DFT results

Q: What does DFT (r2SCAN) give for O on C's site in 4H-SiC (P63mc) (in its lowest form at each charge) (remark: not checked against measurements)?
A: The relaxation volume (charge +1, Fermi level at the valence band top) is 1.4 Å³, the relaxation volume (charge +1, Fermi level at the conduction band bottom) is 1.8 Å³, the slope of the formation energy with tensile biaxial strain in the (001) plane (charge +1, Fermi level at the valence band top) is -112 meV/%, the slope of the formation energy with tensile strain under uniaxial stress along [100] (charge +1, Fermi level at the valence band top, minimum over orientations) is -78 meV/% and the slope of the formation energy with tensile strain under uniaxial stress along [100] (charge +1, Fermi level at the valence band top, maximum over orientations) is 21 meV/%.

Task: estimate the DD-r2SCAN result for the Si_{Hf}-H_{i} complex in ferroelectric orthorhombic HfO2 (ground-state structure at each charge state q) (remark: not checked against measurements).
Answer: relaxation volume (charge +1, Fermi level at the valence band top) -1.8 Å³, relaxation volume (charge +1, Fermi level at the conduction band bottom) 0.1 Å³, slope of the formation energy with tensile biaxial strain in the (001) plane (charge +1, Fermi level at the valence band top) 20 meV/% and slope of the formation energy with tensile strain under uniaxial stress along [100] (charge +1, Fermi level at the valence band top) -115 meV/%